Calculated properties

When a surface Ru atom (bonded to 9 Ru, and to N of the adsorbate; 1.1 Å below the adsorbate-free surface's top heavy atom) beside intact adsorbed HNEtMe on Ru(0001)-p(2×2)-O (θ = 1/4, hcp sites) (surface coverage 0.99 nm⁻²) is calculated with RPBE ΔSCF on r2SCAN+rVV10 geometries (remark: its lab check passed, but had no case like this), the Ru 3d5/2 core-level binding energy (CLBE, Fermi-level reference, aligned to one measured peak) is 279.69 eV and the Ru 3d5/2 core-level shift with respect to the substrate line is -0.31 eV.